Calculated properties

* ordered CaW0.5Mo0.5O3 [C2/m, No. 12]: r2SCAN+U hole mass (along b) 1.4 m_e, hole mass (at 5° from c) 3.8 m_e, hole mass (at 5° from the normal to the bc plane) 20 m_e